DFT results

Crystal & Symmetry & System & Functional & Remark & Surface energy [J/m²] \\
\hline
tetragonal MnNiAl2 & P4/mmm & (110) slab, t_film = 5.9 Å & PBE & doubtful: it includes the strain energy of another functional's geometry & 1.76 \\
Ba2CuO3 & Immm & (001) surface, 19.4 Å film & PBEsol & - & 0.43 \\
tetragonal CoNi2Si6 & I4/mmm & (100) slab, t_film = 5.7 Å & PBE & - & 1.48 \\
monoclinic AlNbO4 & C2/m & (100) surface, 5.8 Å film & PBEsol & - & 0.69 \\